First-principles data

* ScNi<sub>2</sub>Al<sub>2</sub> in P4/nmm: HSE12s computed band gap 0.00 eV
* FePdNi<sub>3</sub> in P-1: HSE06 hybrid DFT computed band gap 0.00 eV
* K<sub>2</sub>TeBr<sub>4</sub> in I4/mmm: GGA-PBEsol computed band gap 1.61 eV
* monoclinic NiCo<sub>2</sub>Se<sub>4</sub> in C2/m, (001)-oriented surface, 5.3 Å slab: GGA-PBEsol computed band gap 0.00 eV